Computed values

AlCr2Ge3 (0 0 1) (C2, monoclinic)
functional: DFT-r2SCAN
surface formation energy: 0.9 J m-2

Sn2As3P (Cm, monoclinic), temperature: 900, bands: hse06, carriers: holes, doping: 19
functional: AMSET without the carriers' screening of phonons (r2SCAN's bands fitted to HSE06's, with spin-orbit coupling)
hole mobility at 900 K (AMSET): 64 cm²/(V s)
AMSET-calculated p-type mobility at 900 K along the axis with the second-highest mobility: 61 cm²/(V s)
ratio of POP to total scattering rate for holes in the pristine crystal at T = 900 K: 78 %
hole POP scattering rate at 900 K (undoped crystal): 33.9 per ps
μ_h (p = 10¹⁹ cm⁻³, 900 K, AMSET): 49 cm²/(V s)
AMSET electrical conductivity at 900 K for a hole concentration of 10¹⁹ cm⁻³: 78 S/cm

B2 BePd (Pm-3m, cubic)
functional: DFT-r2SCAN
enthalpy of formation: -0.6 eV per atom

tetragonal PdO (2 0 1)
functional: DFT-r2SCAN
surface formation energy: 1.4 J m-2

melilite-type Al2Ca2GeO7
functional: DFT-r2SCAN
V/N: 13 Å3/atom

WTiMg2N4 (I-4m2, tetragonal)
functional: r2SCAN, for the best-conducting or the mean polarisation
remark: above a zero of ε1 at 2.04 eV that is too damped to count
lowest plasmon energy (best-conducting or mean polarization): 13.88 eV

Sc2Tl2Te3Se (R-3m, rhombohedral)
functional: DFT-r2SCAN
volumetric mass density: 6.52 g/cm³
energy above the lowest-energy combination of other phases: 25 meV atom⁻¹
E_coh: 3.85 eV per atom

CuCo3O4 (I4/mcm)
functional: r2SCAN+U
bulk modulus: 186 GPa